DFT results

[r2SCAN+rVV10 shifted to the HSE06 gap] C14H13N3O3S in P21: direct absorption onset at α = 1 μm⁻¹ = 4.62 eV, computed absorption threshold measured from the band-gap energy = 0.19 eV, direct absorption onset at α = 10 μm⁻¹ = 4.66 eV, direct absorption coefficient at 589 nm = 0.00 per μm, ideal solar cell efficiency for a 0.5 μm thick absorber with direct absorption only = 0.0 %
[r2SCAN+rVV10] GdScSb in P4/nmm: interstitial electron count per f.u. = 0.05
[r2SCAN+rVV10] TeSe4 in Cc: smallest selenium–selenium separation d_min = 2.30 Å, shortest Te–Se bond length = 2.58 Å
[r2SCAN] RhPd2Pt in P4/mmm: reflectivity for light of wavelength 450 nm = 70 %, reflectivity for light of wavelength 550 nm = 74 %, reflectivity for light of wavelength 633 nm = 76 %, reflectivity for light of wavelength 650 nm = 76 %